DFT results

crystal	case	theory	remark	NQCC C_Q for ¹⁷O [MHz]	EFG tensor asymmetry
a-InGaZnO4 cooled at a rate of 270 × 10¹² K/s	O atom (bonded to 2 In and 1 Ga; 3.56 Å from the defect) at interstitial H (charge -1; as H on metal; nearest metals Zn at 1.6 Å, In at 1.8 Å, Ga at 2.5 Å, Zn at 3.0 Å and In at 3.2 Å)	r²SCAN	such values missed their lab check; a learned potential made the glass; usually not the lowest form at this charge	4.14	0.71